{"compound": "bare NiSi(010) surface, indexed in Pnma with b as the shortest axis", "system": "reaction MoO2Cl2 → MoO2Cl* + Cl*, 1.13 nm² cell, gas at 10 Pa", "method": "transition-state theory on rev-vdW-DF2//r2SCAN+rVV10", "remark": "this method missed its lab check on sticking probabilities; a higher saddle may lie on the way; a structure isn't fully relaxed; includes a rearrangement of the surface; its electronic state is in doubt; the adsorbed molecule has a nearly broken bond; the path was followed in a higher electronic state; the product can fall back, so it assumes a further step that takes 1 s; the saddle may be that of another motion; the slab has a lower form", "log10(net TOF / s⁻¹) at 150 °C, without competing reactions": -3.6, "log10(net TOF / s⁻¹) at 250 °C, without competing reactions": -0.5, "log10(net TOF / s⁻¹) at 350 °C, without competing reactions": 0.5, "log10(net TOF / s⁻¹) at 450 °C, without competing reactions": 0.5}
{"compound": "amorphous-like RuO2 layer on Ru(0001) with 3.8 surface OH per nm² (modelling Ru's native oxide)", "system": "reaction [C4H9S]* + HfCl4 → Cl* + [C4H9S]HfCl3 at a full inhibitor layer of butanethiol (bound by BuSH + OH* → C4H9S* + H2O; 3.8 per nm²), 1.57 nm² cell, gas at 10 Pa", "method": "transition-state theory on rev-vdW-DF2//r2SCAN+rVV10", "remark": "not checked against measurements; from a constrained structure, not a true saddle; its electronic state is in doubt; one patch of a glass that a learned potential made; the separated products may be too high; with estimated vibrations", "log10(net TOF / s⁻¹) at 150 °C, without competing reactions": -9.4, "log10(net TOF / s⁻¹) at 250 °C, without competing reactions": -6.4, "log10(net TOF / s⁻¹) at 350 °C, without competing reactions": -4.5}
{"compound": "bare Ru(10-10)", "system": "reaction [C6H6N]* + MoCl5 → Cl* + [C6H6N]MoCl4* at a full inhibitor layer of aniline (bound by aniline → C6H6N* + ½ H2; 3.3 per nm²), 0.92 nm² cell", "method": "r2SCAN+rVV10", "remark": "not checked against measurements; its electronic state is in doubt; r2SCAN+rVV10's magnetism here may be an artefact", "TS energy relative to separated reactants [eV]": -1.42}
{"compound": "Mo(110)-(2×1)-O (0.5 ML, threefold hollow sites)", "system": "reaction HfCp(NMe2)3 → C11H22HfN3* + H* (by C-H scission, on the surface's metal atoms; HfCp(NMe2)3 = (cyclopentadienyl)tris(dimethylamido)hafnium), 1.12 nm² cell", "method": "r2SCAN+rVV10", "remark": "other bonds change too", "partial charge of the reacting C atom at the transition state from Bader analysis [e]": 0.30, "partial charge of the reacting H atom at the transition state from Bader analysis [e]": -0.25}
{"compound": "hydroxylated monoclinic HfO2(-111) surface with 2.3 terminal and 2.3 bridging OH groups per nm²", "system": "MoO2Cl2 adsorbed on a full inhibitor layer of butanethiol (bound by BuSH + OH* → C4H9S* + H2O; 3.8 per nm²), less one molecule per cell,, 1.31 nm² cell", "method": "r2SCAN+rVV10", "remark": "not checked against measurements", "adsorption energy for molecular (undissociated) adsorption, negative if favourable [eV]": -2.00}
{"compound": "Cu (111), bare", "system": "reaction Cu(hfac)2 → Cu(hfac)* + hfac* (Cu(hfac)2 = bis(hexafluoroacetylacetonato)copper) at a full inhibitor layer of butanethiol (bound by BuSH → C4H9S* + ½ H2; 6.1 per nm²), 1.48 nm² cell", "method": "optB88-vdW//r2SCAN+rVV10", "remark": "not checked against measurements; a surface atom is drawn up, over an unknown barrier", "adsorbed-product state energy with respect to the isolated reactants [eV]": 0.25}
{"compound": "W (110), bare", "system": "reaction Hf(NMe2)4 → Hf(NMe2)3* + NMe2* (Hf(NMe2)4 = tetrakis(dimethylamido)hafnium) at a full inhibitor layer of aniline (bound by aniline → C6H6N* + ½ H2; 2.7 per nm²), less one molecule per cell,, 1.48 nm² cell", "method": "r2SCAN+rVV10", "remark": "not checked against measurements; from a constrained structure, not a true saddle", "TS energy relative to separated reactants [eV]": 0.22, "activation barrier from the adsorbed state [eV]": 1.30, "change in transition-state energy due to the inhibitor (inhibited − uninhibited, most favorable site on each) [eV]": 3.80}
{"compound": "Co (0001), bare", "system": "reaction Mo(PhEt)2 → C16H19Mo* + H* (by C-H scission; Mo(PhEt)2 = bis(ethylbenzene)molybdenum), 1.47 nm² cell", "method": "RPBE//r2SCAN+rVV10", "remark": "r2SCAN+rVV10 missed its lab check on barriers; a higher saddle may lie on the way; a lower path may exist; a structure isn't fully relaxed", "TS energy relative to separated reactants [eV]": 1.71}
{"compound": "amorphous SiO2 bearing 4.1 fluorine atoms per square nanometer", "system": "methoxo(methyl)bis(methylcyclopentadienyl)hafnium adsorbed, 1.45 nm² cell", "method": "transition-state theory on ωB97M-V//r2SCAN+rVV10", "remark": "not checked against measurements; one patch of a glass that a learned potential made; the adsorbed molecule has a nearly broken bond; the slab has a lower form", "common logarithm of k_des in s⁻¹ for the molecularly adsorbed species leaving intact at 150 °C": 10.6, "common logarithm of k_des in s⁻¹ for the molecularly adsorbed species leaving intact at 250 °C": 12.7}
{"compound": "TiN (100), bare", "system": "reaction C2F3O2* → C2F3O* + O* at a full inhibitor layer of CF3COOH (bound by CF3COOH → C2O2F3* + ½ H2; 5.6 per nm²), 1.78 nm² cell", "method": "r2SCAN+rVV10", "remark": "this method missed its lab check on layers' densities and losses", "activation barrier [eV]": 2.64}
{"compound": "amorphous Si3N4 with 4.3 NH2 and 4.3 NH per nm²", "system": "reaction N-H* + Hf(NMe2)4 → N-Hf(NMe2)3* + HNMe2 (Hf(NMe2)4 = tetrakis(dimethylamido)hafnium) at a full inhibitor layer of 1,2-ethanedithiol (bound by ethanedithiol + NH2* → C2H5S2* + NH3; 3.4 per nm²), less one molecule per cell,, 1.16 nm² cell", "method": "ωB97M-V//r2SCAN+rVV10", "remark": "not checked against measurements; its edge-sharing tetrahedra may be unusually reactive; one patch of a glass that a learned potential made; the reference layer relaxed to a lower form; the slab has a lower form", "TS energy relative to separated reactants [eV]": 0.87, "activation barrier from the adsorbed state [eV]": 1.97, "change in transition-state energy due to the inhibitor (inhibited − uninhibited, most favorable site on each) [eV]": 1.86, "adsorbed-product state energy with respect to the isolated reactants [eV]": -0.60, "energy of the separated products relative to the separated reactants [eV]": 0.00}
{"compound": "W native oxide, modeled as a-WO3 with 4.1 OH/nm²", "system": "HfCl4 adsorbed on a full inhibitor layer of trimethoxy(propyl)silane (bound by Si(nPr)(OMe)3 + H* → SiC5H13O2* + CH4O; 2.0 per nm²), less one molecule per cell,, 1.46 nm² cell", "method": "transition-state theory on HSE06-D3(BJ)//r2SCAN+rVV10", "remark": "not checked against measurements; one patch of a glass that a learned potential made; with estimated vibrations", "Ea(molecular desorption, 250 °C) in the Arrhenius rate law [eV]": 1.63, "common logarithm of k_des in s⁻¹ for the molecularly adsorbed species leaving intact at 150 °C": -1.6, "common logarithm of k_des in s⁻¹ for the molecularly adsorbed species leaving intact at 250 °C": 2.2, "common logarithm of k_des in s⁻¹ for the molecularly adsorbed species leaving intact at 350 °C": 4.7}
{"compound": "H-passivated Si(110) with a single H bonded to every outermost Si atom", "system": "reaction Si-H* + Ge2H6 → Si-GeH2(GeH3)* + H2, 1.25 nm² cell", "method": "ωB97M-V//r2SCAN+rVV10", "remark": "not checked against measurements", "adsorbed-product state energy with respect to the isolated reactants [eV]": -0.33, "energy of the separated products relative to the separated reactants [eV]": -0.28, "E_des of the gaseous product [eV]": 0.06}